* wurtzite-structure GaN with 16.7% of its cation sites occupied by Sc, (0001)-oriented film at +2% epitaxial strain, biaxial, one Ga40Sc8N48 special quasirandom structure, uniform switching through the hexagonal layered (h-BN-type) phase: r2SCAN+rVV10 (remark: not checked against measurements) ferroelectric switching energy barrier 346.0 meV per formula unit, total energy change on polarization reversal with the dopant configuration frozen 0.1 meV per formula unit
* initially unpassivated ruthenium (0001) surface with fluorine adsorbed to an areal density of 11.9 atoms/nm², reaction HF(g) → F(surface) + 1/2 H2(g), 0.76 nm² supercell: rev-vdW-DF2//r2SCAN+rVV10 (remark: r2SCAN+rVV10 missed its lab check) mean reaction energy between zero coverage and this coverage -0.21 eV
* bare W(110), reaction Mo(CO)6 → Mo(CO)5* + CO* at a full inhibitor layer of bis(dimethylamino)dimethylsilane (bound by SiMe2(NMe2)2 → SiC4H12N* + C2H6N*; 1.3 per nm²), 1.48 nm² cell, gas at 10 Pa: transition-state theory on r2SCAN+rVV10 (remark: not checked against measurements; from a constrained structure, not a true saddle; other bonds change too; the inhibitors move aside, over an unknown barrier; the rate leaves out the wait in a deeper state, so may be far too fast; the top may be a constrained point on the way into the layer; with estimated vibrations) log10 of the net rate per site in s⁻¹ at 150 °C, ignoring competing reactions 1.2, log10 of the net rate per site in s⁻¹ at 250 °C, ignoring competing reactions 0.5, log10 of the net rate per site in s⁻¹ at 350 °C, ignoring competing reactions 0.1
* F on O's site in amorphous In-Ga-Zn oxide (In:Ga:Zn = 3:1:2), at an O site originally bonded to Ga at 1.85 Å, Zn at 2.02 Å, Zn at 2.05 Å, In at 2.11 Å: HISS (remark: a learned potential made the glass; not checked against measurements; one site in one model; the ion has left its site, so it's more like an interstitial near a neutral vacancy; includes a lasting rearrangement of the glass) transition level ε(1+/1-) measured down from the CBM -0.58 eV